DFT results

[optB88-vdW//r2SCAN+rVV10] amorphous HfO₂ with 6.7 OH nm⁻² after the reaction O-H* + MoO₂Br₂ → O-MoO₂Br* + HBr, reaction MoO2Br* + H2 → MoHO2* + HBr, 1.19 nm² cell (remark: not checked against measurements; one patch of a glass that a learned potential made): activation barrier from the adsorbed state = 1.18 eV, transition-state energy relative to the separated reactants = 1.04 eV, reaction energy from the separated reactants to the adsorbed products = 0.99 eV, E(separated products) − E(separated reactants) = 1.44 eV, byproduct desorption energy, E_des = 0.45 eV
[rev-vdW-DF2//r2SCAN+rVV10] clean TiN (100) facet, reaction [C4H11O3Si]* + Mo(CO)6 → [C4H11O3Si]Mo(CO)5* + CO at a full inhibitor layer of butyltrihydroxysilane (bound by Si(nBu)(OH)3 → SiC4H11O3* + ½ H2; 5.6 per nm²), less one molecule per cell,, 1.78 nm² cell (remark: not checked against measurements; a higher saddle may lie on the way; a structure isn't fully relaxed; from a constrained structure, not a true saddle; its electronic state is in doubt): activation barrier from the adsorbed state = 3.19 eV